DFT results

TiTa5C2N4 (Cm, #8)
functional: GGA-PBE
density of states within about 0.4 eV of the Fermi energy: 0.339 states/eV per atom

Ti-Mo-Nb-Co compound TiMo2NbCo8 (P3m1, #156)
functional: r²SCAN
density of states within about 0.4 eV of the Fermi energy: 1.070 states/eV per atom
spin polarisation in the vicinity of the Fermi level: -28.12 %
largest single-site spin moment (m_max): 1.759 μ_B

PbV5Ge6 (P3m1)
functional: GGA-PBEsol
remark: doubtful: the cell's symmetry or starting geometry may have kept it from a lower structure
density of states within about 0.4 eV of the Fermi energy: 0.982 states/eV per atom
spin polarisation in the vicinity of the Fermi level: 28.16 %
largest single-site spin moment (m_max): 1.417 μ_B

Hf3Ti3Al6C10 (P-3m1)
functional: r²SCAN
density of states within about 0.4 eV of the Fermi energy: 0.108 states/eV per atom